Calculated properties

Ga7N3As4 in R3, No. 146, O-for-N substitution, substituted fraction x = 1/6 by AM05 => calculated gap between filled and empty levels 0.000 eV
stannite-type Cu2HgSnTe4, Bi-for-Hg substitution, substituted fraction x = 1/4 by HSE06 => calculated gap between filled and empty levels 0.000 eV
Ca3As2P in P-62m, No. 189, La-for-Ca substitution (site 2 of 2), substituted fraction x = 1/18 by HSE06 => calculated gap between filled and empty levels 0.000 eV
double perovskite MgLa2GeO6, Re-for-Ge substitution, substituted fraction x = 1/4 by r2SCAN+rVV10 => calculated gap between filled and empty levels 1.743 eV
HgZn3S3Te in Cm, No. 8 by vdW-DF3-opt1 => calculated gap between filled and empty levels 0.000 eV
Sn3Ge8Si in P3m1, No. 156 by r²SCAN => calculated gap between filled and empty levels 0.000 eV
Sc5Ga2N7 in C2/m, neutral N vacancy (site 4 of 4), 42-atom cell by PBEsol => calculated gap between filled and empty levels 0.000 eV
MgHfPt2Sb2 in Fdd2, No. 43, neutral Hf-on-Pt antisite defect, 24-atom supercell by TPSSh => calculated gap between filled and empty levels 0.000 eV
MgCN2 in R-3m, No. 166, Er-for-Mg substitution, substituted fraction x = 1/16 by HSEsol => calculated gap between filled and empty levels 0.959 eV, net spin moment of the cell 2 μB, largest spin moment on one atom 2.072 μB
CdSO4 in Cmcm, No. 63, N-for-O substitution (2-fold site), substituted fraction x = 1/24 by PBEsol => calculated gap between filled and empty levels 0.748 eV
K3NaFe2O8 in P-3m1, No. 164, Mn-for-Fe substitution, substituted fraction x = 1/4 by HSE06 => calculated gap between filled and empty levels 2.204 eV, net spin moment of the cell 7 μB, largest spin moment on one atom 1.476 μB
alpha-Ga4GeO8, S-for-O substitution (next to 2 Ga and 1 Ge), 12.5% S doping by LDA => calculated gap between filled and empty levels 0.000 eV
LaCoC2 in P41, No. 76 by WC => calculated gap between filled and empty levels 0.000 eV
ZnC4H4O4 in C2, N substituting for C (3-fold site), 1 in 16 by LDA => calculated gap between filled and empty levels 0.875 eV
CaV2O5 in P21/m, No. 11, Li-for-Ca substitution, substituted fraction x = 1/4 by PBE0-1/3 => calculated gap between filled and empty levels 0.000 eV
GaAl5Sb6 in R3, No. 146, neutral missing Al atom (site 1 of 3), 48-atom supercell by HSE06 => calculated gap between filled and empty levels 0.000 eV
ZrPtSi in P31m, No. 157, Bi-for-Si substitution (next to 3 Pt and 6 Zr), substituted fraction x = 1/9 by HSE06 => calculated gap between filled and empty levels 0.000 eV
Zn2CrAl3O8 in R-3m, No. 166, Mn-for-Cr substitution, substituted fraction x = 1/4 by r²SCAN => calculated gap between filled and empty levels 0.807 eV
Y6UO12 in R-3, No. 148, neutral Li interstitial, 38-atom supercell by DSH => calculated gap between filled and empty levels 3.735 eV, net spin moment of the cell 1 μB, largest spin moment on one atom 0.552 μB
D019 Ti3Al by HSE12 => calculated gap between filled and empty levels 0.000 eV
B-Nb2O5 in C2/c, No. 15, Ga-for-Nb substitution, substituted fraction x = 1/8 by PBEsol => calculated gap between filled and empty levels 0.085 eV
anti-bixbyite Zn3N2, Al-for-Zn substitution, substituted fraction x = 1/24 by r2SCAN+D4 => calculated gap between filled and empty levels 0.000 eV
SnGe2Si2 in P-1, No. 2, Pb-for-Sn substitution, substituted fraction x = 1/6 by WC => calculated gap between filled and empty levels 0.090 eV
NaAuO2 in Cmcm, neutral Au vacancy, 48-atom cell by DSH => calculated gap between filled and empty levels 1.438 eV, net spin moment of the cell 3 μB, largest spin moment on one atom 0.813 μB